Simulation summary

## LiTi5Sn3 intermetallic (P-62m, no. 189)
PBE results
mass per unit volume: 6.06 g/cm³
energy relative to the most stable decomposition products: 32 meV/atom
E_coh per atom: 4.49 eV per atom
DOS(E_F): 1.09 per eV per atom

## CaMo2O7 (P-1)
r2SCAN results
ΔE_f: -2.43 eV per atom

## rubidium nickel bromide Rb2NiBr6 (P2/m, no. 10)
r2SCAN+rVV10 results
volume: 32.9 Å³ per atom

## strontium silver tin selenide SrAg2SnSe4 (I222, no. 23)
a fit to the RPA's screening (on r2SCAN's bands) results
inverse screening length: 1.22 Å⁻¹

## CeCu2Al7 (Cmmm)
PBE results
highest magnetic moment on any atom: 0.35 μB
magnetization: 0.00 T
magnitude of the spin polarization at the Fermi level: 0.0 %
energy of the lowest non-ferromagnetic order relative to the ferromagnetic state: -1 meV per magnetic atom

## potassium scandium chloride KScCl3 (Pnma, no. 62)
r2SCAN results
mass per unit volume: 2.45 g/cm³
energy relative to the most stable decomposition products: 70 meV/atom
E_coh per atom: 3.94 eV per atom
DOS(E_F): 0.08 per eV per atom

## rubidium sodium manganese arsenide RbNaMn2As2 (P4/nmm, no. 129)
r2SCAN results
calculated energy gap: 1.08 eV

## LuNi2B2C (lutetium nickel borocarbide) (I4/mmm, no. 139)
r2SCAN results
ΔE_f: -0.55 eV per atom